{"formula": "Sr2GaSbSe5", "sg": "Cmc2_1", "xc": "r2SCAN+rVV10", "isochoric specific heat at 298 K [J/(g K)]": 0.284}
{"formula": "CaAu2(SO4)4", "sg": "C2/m", "xc": "r2SCAN meta-GGA", "isochoric specific heat at 298 K [J/(g K)]": 0.450}
{"formula": "BaAgAuS2", "sg": "Cmme", "xc": "r2SCAN meta-GGA", "isochoric specific heat at 298 K [J/(g K)]": 0.236}
{"formula": "Cu2BeSiTe4", "sg": "I-42m", "xc": "r2SCAN+rVV10", "isochoric specific heat at 298 K [J/(g K)]": 0.272}
{"formula": "Y4Zr3O12", "sg": "P1", "xc": "r2SCAN meta-GGA", "isochoric specific heat at 298 K [J/(g K)]": 0.452}
{"formula": "(H3O)Nd(SO4)2", "sg": "P2_1/c", "xc": "r2SCAN+rVV10", "isochoric specific heat at 298 K [J/(g K)]": 0.608}
{"formula": "PtSn3S8", "sg": "R-3m", "xc": "r2SCAN+rVV10", "isochoric specific heat at 298 K [J/(g K)]": 0.332}
{"formula": "UTiNb2O10", "sg": "Fddd", "xc": "r2SCAN meta-GGA", "isochoric specific heat at 298 K [J/(g K)]": 0.419}
{"formula": "La3MnAlS7", "sg": "P6_3", "xc": "r2SCAN meta-GGA", "isochoric specific heat at 298 K [J/(g K)]": 0.378}
{"formula": "NaNO2", "sg": "Imm2", "xc": "r2SCAN meta-GGA", "isochoric specific heat at 298 K [J/(g K)]": 1.07}
{"formula": "hexagonal HgO", "xc": "r2SCAN+rVV10", "isochoric specific heat at 298 K [J/(g K)]": 0.197}
{"formula": "Na2ZnSiO4", "sg": "Pna21", "xc": "r2SCAN meta-GGA", "isochoric specific heat at 298 K [J/(g K)]": 0.728}
{"formula": "epsilon-FeO(OH)", "sg": "Pmn21", "xc": "r2SCAN+U", "isochoric specific heat at 298 K [J/(g K)]": 0.683}
{"formula": "GaAl7N8", "sg": "Cm", "xc": "r2SCAN meta-GGA", "isochoric specific heat at 298 K [J/(g K)]": 0.656}
{"formula": "CoV5O12", "sg": "P1", "xc": "r2SCAN+U", "isochoric specific heat at 298 K [J/(g K)]": 0.655}
{"formula": "ZnBeSe2", "sg": "I-42d", "xc": "r2SCAN meta-GGA", "isochoric specific heat at 298 K [J/(g K)]": 0.376}
{"formula": "Li2O", "sg": "Pnma", "xc": "r2SCAN meta-GGA", "isochoric specific heat at 298 K [J/(g K)]": 1.77}
{"formula": "Y3AgO6", "sg": "P-1", "xc": "r2SCAN meta-GGA", "isochoric specific heat at 298 K [J/(g K)]": 0.424}
{"formula": "NbOBr2", "sg": "C2", "xc": "r2SCAN+rVV10", "isochoric specific heat at 298 K [J/(g K)]": 0.331}
{"formula": "Sr2VO4Cl", "sg": "Pbcm", "xc": "r2SCAN meta-GGA", "isochoric specific heat at 298 K [J/(g K)]": 0.491}
{"formula": "CsK2PdF5", "sg": "P4/mbm", "xc": "r2SCAN meta-GGA", "isochoric specific heat at 298 K [J/(g K)]": 0.492}
{"formula": "LiGdP4O12", "sg": "C2/c", "xc": "r2SCAN meta-GGA", "isochoric specific heat at 298 K [J/(g K)]": 0.584}
{"formula": "K2MoO2(P2O7)", "sg": "C2/c", "xc": "r2SCAN meta-GGA", "isochoric specific heat at 298 K [J/(g K)]": 0.634}
{"formula": "K2SiP2", "sg": "Ibam", "xc": "r2SCAN+rVV10", "isochoric specific heat at 298 K [J/(g K)]": 0.663}
{"formula": "La5GaSe8", "sg": "I-4", "xc": "r2SCAN+rVV10", "isochoric specific heat at 298 K [J/(g K)]": 0.243}
{"formula": "C8H10Br2MnN4O2", "sg": "C2/c", "xc": "r2SCAN+rVV10", "isochoric specific heat at 298 K [J/(g K)]": 0.758}
{"formula": "α-Li5GaO4", "xc": "r2SCAN meta-GGA", "isochoric specific heat at 298 K [J/(g K)]": 1.06}
{"formula": "hexagonal Ga2S3", "sg": "P61", "xc": "r2SCAN meta-GGA", "isochoric specific heat at 298 K [J/(g K)]": 0.469}
{"formula": "TiFeCoAl", "sg": "F-43m", "xc": "r2SCAN meta-GGA", "isochoric specific heat at 298 K [J/(g K)]": 0.451}
{"formula": "CaCuP4O12", "sg": "C2/c", "xc": "r2SCAN meta-GGA", "isochoric specific heat at 298 K [J/(g K)]": 0.680}
{"formula": "La4O4SeS2", "sg": "Amm2", "xc": "r2SCAN meta-GGA", "isochoric specific heat at 298 K [J/(g K)]": 0.318}
{"formula": "AgZnPdF6", "sg": "C2/c", "xc": "r2SCAN meta-GGA", "isochoric specific heat at 298 K [J/(g K)]": 0.501}